Simulation summary

DFT (PBEsol) run on IrCoSi₂ in P4/mmm, #123 finished: density of states within about 0.2 eV of the Fermi level = 0.709 states/eV per atom, mean Fermi velocity = 3.279 10⁵ m/s
WC run on HgSiCSe, ultrathin sheet, under an in-plane biaxial strain of +3% finished: density of states within about 0.2 eV of the Fermi level = 0.391 states/eV per atom
DFT (PBE) run on C15 ScIr₂ in Fd-3m, #227, (110)-plane biaxial strain: +0.8% finished: density of states within about 0.2 eV of the Fermi level = 0.681 states/eV per atom, energy relative to the unstrained cell = 2.575 meV/atom, mean in-plane stress, positive in tension = 3.064 GPa
DFT (PBE) run on PtMn3 in Pm-3m (remark: not the ground state) finished: density of states within about 0.2 eV of the Fermi level = 1.172 states/eV per atom, spin polarisation near the Fermi level = 16.05 %, largest spin moment on one atom = 0.690 μB [expt.: ordered moment = 3 μB (Cu3Au type, for Mn, 77 K, atomically ordered)]
PW91 run on NaO₂ in P4₂/mnm, #136 finished: density of states within about 0.2 eV of the Fermi level = 1.727 states/eV per atom
DFT (PBEsol) run on Mn₃TeO₆ in R3, #146 (remark: doubtful) finished: density of states within about 0.2 eV of the Fermi level = 0.088 states/eV per atom, spin polarisation near the Fermi level = -50.11 %
r2SCAN meta-GGA run on Ca2CuO2Cl2 in I4/mmm finished: density of states within about 0.2 eV of the Fermi level = 0.118 states/eV per atom
TPSS run on NaGaSSe in P3m1 finished: density of states within about 0.2 eV of the Fermi level = 0.580 states/eV per atom
r2SCAN meta-GGA run on hcp Tc in P63/mmc, +2.4% uniaxial strain along [1-100], other dimensions held finished: density of states within about 0.2 eV of the Fermi level = 1.002 states/eV per atom, mean Fermi velocity = 4.934 10⁵ m/s, uniaxial stress, positive in tension = 11.22 GPa
PBE+D3(BJ) run on NbO₂ in P6₃/mmc, #194 finished: density of states within about 0.2 eV of the Fermi level = 0.775 states/eV per atom
PW91 run on Ru₅Cu₂Al₃ in P2/m, #10, pressurized to 5 GPa finished: density of states within about 0.2 eV of the Fermi level = 1.062 states/eV per atom
DFT (PBEsol) run on SrCaRu₂O₆ in Amm2, #38, -2% [010] uniaxial strain finished: density of states within about 0.2 eV of the Fermi level = 0.709 states/eV per atom, energy relative to the unstrained cell = 5.401 meV/atom, uniaxial stress, positive in tension = -6.842 GPa
DFT (PBE) run on Si3C2Ge in P3m1 finished: density of states within about 0.2 eV of the Fermi level = 0.202 states/eV per atom
revPBE+D3(BJ) run on Ag₂Pb in Fm-3m, #225 (remark: doubtful) finished: density of states within about 0.2 eV of the Fermi level = 0.387 states/eV per atom
DFT-LDA run on VPtS₂Se₂, ultrathin sheet, fixed VSnS₂Se₂ cell finished: density of states within about 0.2 eV of the Fermi level = 0.385 states/eV per atom, spin polarisation near the Fermi level = 81.48 %, largest spin moment on one atom = 1.095 μB
DFT-LDA run on MnFeSSe, sheet, +1.2% uniaxial strain in its plane, at right angles to a shortest lattice vector (remark: doubtful) finished: density of states within about 0.2 eV of the Fermi level = 0.706 states/eV per atom, spin polarisation near the Fermi level = -32.35 %, largest spin moment on one atom = 2.102 μB
r2SCAN meta-GGA run on Zn₂SSe in R-3m, #166 finished: density of states within about 0.2 eV of the Fermi level = 0.128 states/eV per atom
DFT-LDA run on Hf₂Ti₂NbN₅ in Imm2, #44 finished: density of states within about 0.2 eV of the Fermi level = 0.422 states/eV per atom
DFT-LDA run on HfZr2Se6 in P-3m1 finished: density of states within about 0.2 eV of the Fermi level = 0.318 states/eV per atom
vdW-DF2 run on MnCoPtNi in Pmmm, +4.5% biaxial strain in the (001) plane finished: density of states within about 0.2 eV of the Fermi level = 1.125 states/eV per atom, mean Fermi velocity = 2.850 10⁵ m/s, spin polarisation near the Fermi level = -61.93 %, largest spin moment on one atom = 3.758 μB, energy relative to the unstrained cell = 20.88 meV/atom, mean in-plane stress, positive in tension = 4.644 GPa
LAK run on GdPd in Cmcm, #63 finished: density of states within about 0.2 eV of the Fermi level = 0.570 states/eV per atom, mean Fermi velocity = 4.885 10⁵ m/s, spin polarisation near the Fermi level = 10.07 %, largest spin moment on one atom = 6.884 μB
DFT (PBE) run on Si₄C in C2/m, #12, pressurized to 6 GPa finished: density of states within about 0.2 eV of the Fermi level = 0.084 states/eV per atom
DFT-LDA run on Ag6GaSn in Pmm2, +3% biaxial strain in the (001) plane, other dimensions held finished: density of states within about 0.2 eV of the Fermi level = 0.279 states/eV per atom
DFT (PBEsol) run on Cu₃PSb in P3m1, #156, pressurized to 2 GPa finished: density of states within about 0.2 eV of the Fermi level = 0.546 states/eV per atom
r2SCAN meta-GGA run on C15 ZrZn2 in Fd-3m finished: density of states within about 0.2 eV of the Fermi level = 1.222 states/eV per atom, shear modulus (Hill average) = 58.83 GPa, Young's modulus (Hill average) = 150.5 GPa, elastic constant C11 = 191.8 GPa, elastic constant C12 = 74.52 GPa, elastic constant C44 = 58.94 GPa
DFT (PBEsol) run on NiTaNbMo₃ in Cmm2, #35, fixed TiTaNbMo₃ cell finished: density of states within about 0.2 eV of the Fermi level = 0.810 states/eV per atom
TPSS run on Ta2Nb2Si3Ge in Pm, +0.75% biaxial strain in the (001) plane finished: density of states within about 0.2 eV of the Fermi level = 0.410 states/eV per atom
PBE+D3(BJ) run on Sn4PbGe3 in Pm, +2.25% shear strain between [010] and [001] finished: density of states within about 0.2 eV of the Fermi level = 0.097 states/eV per atom
DFT-LDA run on TiTaAl₆ in C2/m, #12 finished: density of states within about 0.2 eV of the Fermi level = 0.308 states/eV per atom
DFT (PBE) run on HfN in P6₃/mmc, #194 finished: density of states within about 0.2 eV of the Fermi level = 0.355 states/eV per atom, mean Fermi velocity = 4.954 10⁵ m/s
DFT-LDA run on Co₂Pd in P-3m1, #164, +1.5% [0001] uniaxial strain, lateral dimensions fixed finished: density of states within about 0.2 eV of the Fermi level = 0.938 states/eV per atom, mean Fermi velocity = 3.552 10⁵ m/s, spin polarisation near the Fermi level = -59.72 %, largest spin moment on one atom = 1.790 μB
DFT-LDA run on ScTaSb₂Cl₂ in P2/m, #10, fixed ScTaAs₂Cl₂ cell finished: density of states within about 0.2 eV of the Fermi level = 0.598 states/eV per atom